First-principles data

## one Pd atom on a free-standing trigonal-prismatic (1H) WSe2 monolayer with two adjacent Se top-bottom pairs missing
HSE06+rVV10 on r²SCAN+rVV10 geometries results
remark: the same calculation in r2SCAN+rVV10 missed its lab check
adsorption energy at the most stable site, relative to the isolated atom (positive = bound): 4.06 eV
relative energy of the permeation transition state (reference: isolated atom): -2.66 eV
energy relative to an adatom on the pristine sheet at its deepest site: -2.17 eV
transition-state energy of through-layer migration, adatom on the pristine layer as reference: -0.77 eV